DFT results

* ScCl3(ads) on (Al,Sc)-terminated Al3Sc(111) with CH3(ads) already present at 8.6 nm⁻², A = 1.16 nm²: rev-vdW-DF2 (remark: the layer rearranges into a higher form than its reference, and a lower one may exist) Sc-Cl bond length of the adsorbed species 2.35 Å